single-layer CuInP2S6 with the CuInP2S6 structure, at -1% biaxial strain, in a form with the mobile ion in the middle plane, moved towards the other metal, on the polar form's lattice; DFT (PBEsol) (remark: not checked against measurements); total energy referenced to the polar configuration: 183.83 meV per 10-atom cell